Calculated properties

hybrid DFT (HSE06) gives nickel at an interstitial site (Ni_i) in polar orthorhombic ZrO2 (remark: a lower state may be missing; less sure for a partly filled d or f shell; the host's gap may be too narrow; this method missed its lab check) a transition level above valence band (+1/0) of 4.34 eV, a transition level below conduction band (+1/0) of 1.19 eV, a transition level above valence band (0/-2) of 4.72 eV and a transition level below conduction band (0/-2) of 0.81 eV.

r2SCAN-D4//ωB97X-D3(BJ) predicts that the gas-phase dissociative ionization e⁻ + n-C3F7OCF=CF2 → n-C3F7⁺ + CF2CFO + 2 e⁻ (parent molecule: perfluoro(propyl vinyl ether)) has a thermochemical threshold energy at 0 K of 10.93 eV.

r2SCAN+rVV10 predicts that wurtzite AlN with Nd on 16.7% of the cation sites (stress-free, one quasi-random Al40Nd8N48 cell) (remark: this method missed its lab check) has an optical permittivity perpendicular to c of 5.03 and an optical permittivity along c of 5.12.

rev-vdW-DF2//r2SCAN+rVV10 predicts that a neutral As atom on N's site in clean GaN(0001)-2×2 with Ga adatoms (1.05 nm² cell) (remark: r2SCAN+rVV10 missed its lab check) has a segregation energy from the sixth atomic layer to the second atomic layer (negative if favourable) of -1.66 eV.

r2SCAN ΔSCF gives an O atom (bonded to 2 Hf at 2.00 to 2.03 Å and 1 Ti at 2.00 Å; 2.8 Å from the defect's centre; 2.0 Å into the amorphous HfO2 from the electrode's outer plane) at an O vacancy (1.8 Å into the amorphous HfO2 from the electrode's outer plane) in a stack of Ti3AlC(001)/a-HfO2/Ti3AlC(001) stack (remark: atoms' shifts narrowly missed their lab check; one small model of the interface; the stack's own moments are left out; the oxide's binding energies are probably too high) a core-level O 1s binding energy (from the Fermi level, calibrated to one measured line) of 530.85 eV.

rev-vdW-DF2 predicts that the reaction of an adsorbed chlorine atom with Si2H6* to produce surface-bound SiH3SiH2 and HCl species on the Si-terminated C49-TiSi2(021) facet (unit cell with a < c < b) (remark: this method missed its lab check; DFT didn't follow the whole path) has an activation barrier from the separately adsorbed reactants of 0.90 eV.

r2SCAN-D4//ωB97X-D3(BJ) gives the gas-phase dissociative electron attachment e⁻ + SnF(OH) → SnF⁻ + OH (remark: not checked against measurements) a thermochemical threshold energy at 0 K of 2.85 eV.

hybrid DFT (HSE06) gives an N dangling bond (backed by three Ga) with O in place of the N near the interface of Al2SiO5 on GaN(0001) (1.2 Å into the GaN from interface 2, the N face, (000-1), of GaN against Al2SiO5) (remark: one site in one model; this method missed its lab check) a transition level above valence band of GaN (+2/+1) of 0.26 eV and a transition level above valence band of GaN (+1/0) of 0.82 eV.